When a Ga(Al)-V(Al) pair in θ-alumina (charge -2, spin 1/2, on the Al site with 4 O at a mean 1.77 Å and the Al site with 4 O at a mean 1.77 Å, about C1 symmetry, nucleus: O with 2 Al at 1.89 to 1.90 Å, with the most spin) is calculated with HSE, the ¹⁷O principal hyperfine coupling constant (smallest in magnitude) is 85.1 MHz, the ¹⁷O A-tensor eigenvalue of intermediate magnitude is 86.2 MHz, the ¹⁷O HFC principal value Aii (greatest in magnitude) is -315 MHz and the core-polarisation term of the isotropic ¹⁷O HFCC is 112 MHz.
When a Ge(Y)-Ge(Y) pair in cubic yttrium oxide (charge +1, spin 1/2, on the Y site with 6 O at a mean 2.28 Å and the Y site with 6 O at a mean 2.28 Å, about C1 symmetry, nucleus: O with 3 Y at 2.17 to 2.23 Å, 2.59 Å from the atom with the most spin) is calculated with HSE (remark: this charge is never the stable one), the ¹⁷O principal hyperfine coupling constant (smallest in magnitude) is -30.3 MHz, the ¹⁷O A-tensor eigenvalue of intermediate magnitude is -30.4 MHz, the ¹⁷O HFC principal value Aii (greatest in magnitude) is -58.7 MHz and the core-polarisation term of the isotropic ¹⁷O HFCC is 7.36 MHz.
We ran HSE on N on O's site next to P on Si's site in ZrSiO4 (I41/amd) (charge +1, spin 1/2, about Cs symmetry, nucleus: O with 1 P at 1.54 Å and 2 Zr at 2.24 to 2.37 Å, 2.65 Å from the atom with the most spin, mean of 2 alike) and found that its ¹⁷O principal hyperfine coupling constant (smallest in magnitude) is 2.23 MHz, its ¹⁷O A-tensor eigenvalue of intermediate magnitude is 2.45 MHz, its ¹⁷O HFC principal value Aii (greatest in magnitude) is -13.9 MHz and its core-polarisation term of the isotropic ¹⁷O HFCC is 4.13 MHz.
When a Ga(Ge)-Si(Ge) pair in rutile germanium dioxide (P4_2/mnm, No. 136) (charge +1, spin 1, about Cs symmetry, nucleus: O with 1 Si at 1.85 Å, 1 Ge at 2.07 Å and 1 Ga at 2.10 Å, 3.09 Å from the atom with the most spin) is calculated with HSE, the ¹⁷O principal hyperfine coupling constant (smallest in magnitude) is 33.9 MHz, the ¹⁷O A-tensor eigenvalue of intermediate magnitude is 34.0 MHz, the ¹⁷O HFC principal value Aii (greatest in magnitude) is -153 MHz and the core-polarisation term of the isotropic ¹⁷O HFCC is 53.1 MHz.
When Co on Hf's site in HfZrO4 (Pc) (polar orthorhombic phase, Hf and Zr in alternate (001) planes, charge -1, spin 2, about C1 symmetry, nucleus: O with 1 Co at 2.01 Å, 1 Hf at 2.02 Å and 1 Zr at 2.13 Å, 2.01 Å from the atom with the most spin) is calculated with HSE, the ¹⁷O principal hyperfine coupling constant (smallest in magnitude) is -9.02 MHz, the ¹⁷O A-tensor eigenvalue of intermediate magnitude is -12.8 MHz, the ¹⁷O HFC principal value Aii (greatest in magnitude) is -23.2 MHz and the core-polarisation term of the isotropic ¹⁷O HFCC is 4.12 MHz.
When vanadium at the titanium position in tetragonal strontium titanate (I4/mcm, No. 140) (charge 0, spin 1/2, about C1 symmetry, nucleus: O with 1 V at 1.94 Å, 1 Ti at 1.95 Å and 2 Sr at 2.64 to 2.67 Å, 1.94 Å from the atom with the most spin) is calculated with HSE (remark: some of the distortion may be the host's own), the ¹⁷O principal hyperfine coupling constant (smallest in magnitude) is 6.18 MHz, the ¹⁷O A-tensor eigenvalue of intermediate magnitude is -6.85 MHz, the ¹⁷O HFC principal value Aii (greatest in magnitude) is 8.07 MHz and the core-polarisation term of the isotropic ¹⁷O HFCC is 1.66 MHz.
We ran HSE on a Cl(O)-N(O) pair in m-zirconia (charge +3, spin 1/2, on the O site with 3 Zr at a mean 2.09 Å and the O site with 3 Zr at a mean 2.09 Å, about C1 symmetry, nucleus: O with 3 Zr at 2.09 to 2.19 Å, 2.68 Å from the atom with the most spin) and found that its ¹⁷O principal hyperfine coupling constant (smallest in magnitude) is 0.88 MHz, its ¹⁷O A-tensor eigenvalue of intermediate magnitude is 1.26 MHz, its ¹⁷O HFC principal value Aii (greatest in magnitude) is -9.76 MHz and its core-polarisation term of the isotropic ¹⁷O HFCC is 2.82 MHz.
When a Ga(Si)-Li(i) pair in α-quartz silica (charge +1, spin 1/2, about C1 symmetry, nucleus: O with 2 Si at 1.59 to 1.64 Å, 2.52 Å from the atom with the most spin) is calculated with HSE (remark: HSE06, which gave the structure, may spread the hole too far), the ¹⁷O principal hyperfine coupling constant (smallest in magnitude) is 1.89 MHz, the ¹⁷O A-tensor eigenvalue of intermediate magnitude is 2.18 MHz, the ¹⁷O HFC principal value Aii (greatest in magnitude) is -38.9 MHz and the core-polarisation term of the isotropic ¹⁷O HFCC is 11.1 MHz.
When a C(B)-O(N) pair in cubic boron nitride (charge +1, spin 1/2, about C3v symmetry, nucleus: O with 3 B at 1.53 Å, part of the defect, 2.16 Å from the atom with the most spin) is calculated with HSE, the ¹⁷O principal hyperfine coupling constant (smallest in magnitude) is -95.6 MHz, the ¹⁷O A-tensor eigenvalue of intermediate magnitude is -95.6 MHz, the ¹⁷O HFC principal value Aii (greatest in magnitude) is -136 MHz and the core-polarisation term of the isotropic ¹⁷O HFCC is 9.26 MHz.
We ran HSE on a N(O)-Ta(Hf) pair in o-hafnium oxide (Pca2_1, No. 29) (charge +1, spin 1/2, on the O site with 3 Hf at a mean 2.10 Å, about C1 symmetry, nucleus: O with 1 Ta at 2.14 Å and 3 Hf at 2.16 to 2.28 Å, 2.63 Å from the atom with the most spin) (remark: the electron may be partly the host's own) and found that its ¹⁷O principal hyperfine coupling constant (smallest in magnitude) is -10.6 MHz, its ¹⁷O A-tensor eigenvalue of intermediate magnitude is -10.7 MHz, its ¹⁷O HFC principal value Aii (greatest in magnitude) is -32.6 MHz and its core-polarisation term of the isotropic ¹⁷O HFCC is 5.70 MHz.
We ran HSE on a Ge(La)-O(i) pair in A-lanthanum oxide (charge +2, spin 1/2, about C1 symmetry, nucleus: O with 1 O at 1.32 Å and 3 La at 2.58 to 3.27 Å, part of the defect and with the most spin) and found that its ¹⁷O principal hyperfine coupling constant (smallest in magnitude) is 49.9 MHz, its ¹⁷O A-tensor eigenvalue of intermediate magnitude is 52.5 MHz, its ¹⁷O HFC principal value Aii (greatest in magnitude) is -235 MHz and its core-polarisation term of the isotropic ¹⁷O HFCC is 79.2 MHz.
We ran HSE on C on O's site in rutile SnO2 (P42/mnm) (charge +3, spin 1/2, about C1 symmetry, nucleus: O with 1 C at 1.37 Å and 2 Sn at 2.12 to 2.17 Å, 1.37 Å from the atom with the most spin) (remark: this charge is never the stable one; a lower, rearranged state exists) and found that its ¹⁷O principal hyperfine coupling constant (smallest in magnitude) is 7.35 MHz, its ¹⁷O A-tensor eigenvalue of intermediate magnitude is 8.72 MHz, its ¹⁷O HFC principal value Aii (greatest in magnitude) is -76.4 MHz and its core-polarisation term of the isotropic ¹⁷O HFCC is 23.1 MHz.
When a C(O)-Cl(O) pair in β-gallium oxide (charge 0, spin 1/2, on the O site with 3 Ga at a mean 1.91 Å and the O site with 4 Ga at a mean 2.01 Å, about Cs symmetry, nucleus: O with 3 Ga at 1.83 to 1.96 Å, 2.85 Å from the atom with the most spin, mean of 2 alike) is calculated with HSE (remark: this charge is never the stable one), the ¹⁷O principal hyperfine coupling constant (smallest in magnitude) is -14.5 MHz, the ¹⁷O A-tensor eigenvalue of intermediate magnitude is -14.5 MHz, the ¹⁷O HFC principal value Aii (greatest in magnitude) is -27.3 MHz and the core-polarisation term of the isotropic ¹⁷O HFCC is 3.06 MHz.
When N on O's site next to P on Si's site in HfSiO4 (I41/amd) (charge +1, spin 1/2, about Cs symmetry, nucleus: O with 1 Si at 1.63 Å and 2 Hf at 2.11 to 2.31 Å, 2.8 Å from the atom with the most spin, mean of 2 alike) is calculated with HSE, the ¹⁷O principal hyperfine coupling constant (smallest in magnitude) is -3.07 MHz, the ¹⁷O A-tensor eigenvalue of intermediate magnitude is -3.20 MHz, the ¹⁷O HFC principal value Aii (greatest in magnitude) is -15.5 MHz and the core-polarisation term of the isotropic ¹⁷O HFCC is 3.14 MHz.
When N(i) in wurtzite zinc oxide (P6_3mc, No. 186) (charge 0, spin 1/2, about Cs symmetry, nucleus: O with 1 N at 1.36 Å and 2 Zn at 1.97 Å, 1.36 Å from the atom with the most spin) is calculated with HSE, the ¹⁷O principal hyperfine coupling constant (smallest in magnitude) is 13.0 MHz, the ¹⁷O A-tensor eigenvalue of intermediate magnitude is 15.6 MHz, the ¹⁷O HFC principal value Aii (greatest in magnitude) is -88.7 MHz and the core-polarisation term of the isotropic ¹⁷O HFCC is 26.4 MHz.
We ran HSE on Ru(Ti) in rutile titanium dioxide (P4_2/mnm, No. 136) (charge +1, spin 3/2, about D2h symmetry, nucleus: O with 3 Ti at 1.94 to 1.99 Å, 4.57 Å from the atom with the most spin, mean of 8 alike) and found that its ¹⁷O principal hyperfine coupling constant (smallest in magnitude) is 0.10 MHz, its ¹⁷O A-tensor eigenvalue of intermediate magnitude is 0.17 MHz, its ¹⁷O HFC principal value Aii (greatest in magnitude) is -0.60 MHz and its core-polarisation term of the isotropic ¹⁷O HFCC is 0.14 MHz.